{"formula": "fluorine in the core of the Σ = 19 (116)[1-10] symmetric tilt CSL boundary in bcc molybdenum", "case": "interstitial solute, areal density 1.63 nm⁻²", "xc": "r2SCAN", "shortest F-Mo distance [Å]": 2.21, "Bader charge of the F solute [e]": -0.83, "expansion normal to the boundary, relative to the clean one [Å]": 0.08}